crystal  space group  case  method  result
CaGeN  C2/m, No. 12  temperature: 300  r2SCAN  share of the heat-carrying phonons' scattering that is by four-phonon collisions at 300 K by the Boltzmann equation in r2SCAN 8.2 %; free path beyond which half of the heat is carried at 300 K by the Boltzmann equation in r2SCAN 23.5 nm
(021)-oriented CuSiON surface  Cmce, No. 64  -  r2SCAN  surface energy 1.61 J/m2
(001)-oriented AlOF surface  Pnma, No. 62  -  r2SCAN+rVV10  surface energy 1.49 J/m2
ThSiO4  P21/c  (011) surface  r2SCAN  surface energy 0.79 J/m2